Simulation summary

- R3̄m SrZrN₂(101̄4) covered by I4/mmm molybdenum disilicide (001): r²SCAN+rVV10 (remark: this method failed a lab check: work of separation) interfacial work of separation 1.46 J/m2
- I4̄2d copper gallium diselenide (110) covered by I4̄2d zinc germanium arsenide (110): r²SCAN+rVV10 interfacial work of separation 1.38 J/m2, closest atomic contact across the interface 2.33 Å, interface dipole Δ -0.0123 eV
- Pnma NiSi(011) on C2/m HgCdO2(100): r²SCAN+rVV10 (remark: this method failed a lab check: work of separation) interfacial work of separation 2.04 J/m2
- Fddd titanium disilicide (010) covered by Pa3̄ palladium diarsenide (111): r²SCAN+rVV10 interfacial work of separation 2.65 J/m2, closest atomic contact across the interface 2.42 Å, contact potential difference V_CPD 0.151 eV
- R3̄m KLaO₂(101̄4) covered by Im3̄m niobium(100): r²SCAN+rVV10 (remark: this method failed a lab check: work of separation) interfacial work of separation 1.37 J/m2
- Im-3m Ta(110) on R-3c Cr2O3(01-12): r²SCAN+rVV10 (remark: this method failed a lab check: work of separation) interfacial work of separation 2.82 J/m2
- Fm3̄m strontium telluride (100) covered by F4̄3m zinc selenide (110): r²SCAN+rVV10 interfacial work of separation 0.283 J/m2, closest atomic contact across the interface 2.75 Å, interface dipole Δ 0.888 eV
- R-3m NiBr2(0001) on I-42m Cu2CdGeTe4(001): r²SCAN+rVV10 interfacial work of separation 0.231 J/m2, closest atomic contact across the interface 3.30 Å, interface dipole Δ 0.202 eV